First-principles data

CsThSe2F (P21/m) was studied in HSE06 hybrid DFT, where its calculated VBM–CBM gap equals 3.35 eV.